We ran N12 on the Va_Ca^{×} defect (20-fold site) in Ca3Pt6B2Si (C2/m) (simulation box of 36 atoms) and found that its density of states within about 0.4 eV of the Fermi energy is 0.317 states/eV per atom. We ran HSE06 hybrid DFT on the Zn_Rh^{×} defect in RhAg3Zn4 (P4/mmm) (simulation box of 32 atoms) and found that its density of states within about 0.4 eV of the Fermi energy is 0.219 states/eV per atom. When CaLaCo4P4 (P4/mmm) is calculated with HSE06 hybrid DFT, the density of states within about 0.4 eV of the Fermi energy is 0.349 states/eV per atom, the spin polarisation of the electronic states near the Fermi level is 1.86 % and the largest atomic spin magnetic moment is 1.000 μB. When Ba2CuNi3P8 (P-4m2) is calculated with DFT-LDA, the density of states within about 0.4 eV of the Fermi energy is 0.317 states/eV per atom.